SnGe₂Te₆ (#15) by GGA-PBEsol (remark: without LO-TO splitting) → highest-frequency Γ mode without LO–TO splitting 231 1/cm
Sn₃Si₄C₃ (#8) by SG4 → ΔEf 0.32 eV per atom
VMnFeSn (F-43m) by r²SCAN (remark: doubtful: a missing or small moment may come from starting with too little spin, or none) → mean density of states in a window of roughly ±0.2 eV centred on EF 0.087 states/eV per atom
BaMg3La2 (P4/mmm) by r²SCAN → cell length a 4.072 Å, c-axis length 12.54 Å, ρ_calc 3.896 g/cm3, mean nearest-neighbor separation 3.508 Å, minimum first-shell distance around Mg 3.446 Å, distance from Mg to its farthest first-shell neighbor 4.072 Å
NaK₂RbBr₄ (#10), +1.5% biaxial strain in the (001) plane by r²SCAN → calculated energy gap 4.74 eV
Ru2Ge3 (P-4c2), +1.5% biaxial strain in the (001) plane by r²SCAN → lattice strain Δd/d0 of the (001) planes -1.263 %
Mn₃Ir₃CrV (#187), +1% uniaxial strain along [11-20] by HISS (remark: doubtful: the cells may differ in a second way, such as a distortion that only some of them made, so their differences needn't come from the stated change) → atomic volume 12.4 Å³/atom
ZnPdRhHf (#119) by HSE → θD from the mean sound velocity 317.2 K